DFT results

formula	case	theory	remark	result
a free-standing (-111) film of 5 cation layers cut from monoclinic (P21/c) ZrO2	with 2 H2O taken up on each face per 44 Å² cell	r2SCAN+rVV10	this method missed its lab check	E_surf (mean of both faces, relative to the crystal and free H2O at 0 K) 0.3 J m⁻²; ΔE per adsorbed H2O with respect to the clean film (negative when adsorption is favored) -1.439 eV
SiBr2 adsorbed on the Si-terminated TiSi(210) surface (b < c < a)	-	detailed balance with unit sticking on rev-vdW-DF2	this method missed its lab check on binding energies	log10 of the thermal desorption rate constant k_des in s⁻¹ at 200 °C -10.9; log10 of the thermal desorption rate constant k_des in s⁻¹ at 300 °C -6.1; log10 of the thermal desorption rate constant k_des in s⁻¹ at 400 °C -2.7